amorphous Ga-Zn-O with Ga:Zn = 5:1, O atom (bonded to 3 Ga; 3.37 Å from the defect) at an O vacancy holding two H (charge 0; as two H on metals; the missing O was bonded to 2 Ga and 2 Zn; nearest metals Zn at 1.8 Å, Ga at 2.0 Å, Ga at 2.1 Å, Zn at 2.3 Å and Ga at 3.3 Å) by r²SCAN (remark: such values missed their lab check; a learned potential made the glass) -> C_Q(¹⁷O) 5.77 MHz, asymmetry parameter of the nuclear quadrupole interaction 0.53
boron monoarsenide (F-43m), [111] tensile deformation with full transverse and shear relaxation by GGA-PBEsol (remark: not checked against measurements) -> engineering tensile strain at peak stress 15 %